When TlAgTe (No. 62) is calculated with r2SCAN+rVV10, the Bader partial charge averaged over Tl sites is 0.45 e, the Bader partial charge averaged over Ag sites is 0.11 e and the Bader partial charge averaged over Te sites is -0.55 e. We ran r²SCAN on NiCuZn$_2$ (No. 59) and found that its interband contribution to ε$_2$ at 0.5 eV is 36, its interband contribution to ε$_2$ at 0.75 eV is 36, its interband contribution to ε$_2$ at 1 eV is 15, its interband contribution to ε$_2$ at 1.25 eV is 11, its interband contribution to ε$_2$ at 1.5 eV is 12 and its interband contribution to ε$_2$ at 2 eV is 11.